DFT (PBEsol) predicts that Mg2CdZnTe4 (I-42m, no. 121) has a static permittivity of 9.6.
DFT (PBEsol) predicts that LaGe2NbO8 (I-4, no. 82) has a static permittivity of 51.7.
DFT (PBEsol) gives Rb3LaCl6 (R-3, no. 148) a static permittivity of 5.9.
DFT (PBEsol) predicts that BiAsO4 (bismuth(III) arsenate) (I41/a, no. 88) has a static permittivity of 29.5.
DFT (r2SCAN) predicts that SrZrSO6 (P312) has a static permittivity of 17.1.
DFT (PBEsol) gives BaCaPBr (R-3m) a static permittivity of 11.6.
DFT (r2SCAN) gives fluorite calcium fluoride (-1% uniaxial strain parallel to [110]) a static permittivity of 7.1. When unstrained CaF2 (fluorite, Fm-3m) is measured, the static permittivity is 6.8 (298 K, colourless).
DFT (PBEsol) predicts that LiAg2Al3O6 (C2/m, no. 12) has a static permittivity of 10.6.
DFT (PBEsol) gives Mg2Zn3Se2Te3 (R3m, no. 160) (remark: doubtful) a static permittivity of 10.0.
DFT (r2SCAN) gives K2Ag2ThS4 (C2/m, no. 12) a static permittivity of 11.7.
DFT (r2SCAN) gives Be3N2 (P63/mmc) a static permittivity of 17.7.
DFT (PBEsol) gives MgSbSe2I (C2/m, no. 12) (-1.6% uniaxial strain parallel to [100]) a static permittivity of 28.2.
DFT (r2SCAN) predicts that GeSi2C3 (P3m1) (on the lattice of TiSi2C3) has a static permittivity of 10.3.
DFT (PBEsol) predicts that CsGaS2 (C2, no. 5) has a static permittivity of 7.7.
DFT (PBEsol) predicts that GaB3N4 (P-43m, no. 215) has a static permittivity of 9.1.
DFT (PBEsol) gives CsScCdBr6 (P312, no. 149) a static permittivity of 7.8.